When Mg$_4$Ca (space group Immm) is calculated with r2SCAN, the worst-axis resistivity scaling figure of merit ρ$_0$ × λ is 16.9 ×10⁻¹⁶ Ω m².
When CaMg11Rh (space group C2/m) is calculated with r2SCAN, the worst-axis resistivity scaling figure of merit ρ$_0$ × λ is 18.3 ×10⁻¹⁶ Ω m².
We ran r2SCAN on Ti$_2$InSr$_3$O$_9$ (space group P$\bar{3}$m1) and found that its worst-axis resistivity scaling figure of merit ρ$_0$ × λ is 53.9 ×10⁻¹⁶ Ω m² and its current spin polarization is -99 %.
When Fe2Ni9Pd (space group P4/mmm) is calculated with r2SCAN, the worst-axis resistivity scaling figure of merit ρ$_0$ × λ is 11.3 ×10⁻¹⁶ Ω m² and the current spin polarization is 69 %.
We ran r2SCAN on Ni$_2$Ra$_3$H$_{12}$ (space group P$\bar{3}$m1) and found that its worst-axis resistivity scaling figure of merit ρ$_0$ × λ is 675 ×10⁻¹⁶ Ω m².
When PdPtBi6 (space group R-3) is calculated with r2SCAN+rVV10, the worst-axis resistivity scaling figure of merit ρ$_0$ × λ is 17.3 ×10⁻¹⁶ Ω m².
We ran r2SCAN on AlZn$_6$Mn (space group P4/mmm) and found that its worst-axis resistivity scaling figure of merit ρ$_0$ × λ is 19.2 ×10⁻¹⁶ Ω m².
When Zr$_5$Te$_4$ (space group I4/m) is calculated with r2SCAN, the worst-axis resistivity scaling figure of merit ρ$_0$ × λ is 27.1 ×10⁻¹⁶ Ω m².